First-principles data

4H-SiC, Si vacancy defect next to O in an interstitial position (Vac<sub>Si</sub>–O<sub>i</sub>), in its lowest form at each charge by DFT-r2SCAN (remark: not checked against measurements) => lowest principal value of the elastic dipole (positive if it expands the crystal) (charge -1, Fermi level at the valence band top) -13.8 eV, middle principal value of the elastic dipole (positive if it expands the crystal) (charge -1, Fermi level at the valence band top) 6.4 eV, highest principal value of the elastic dipole (positive if it expands the crystal) (charge -1, Fermi level at the valence band top) 13.6 eV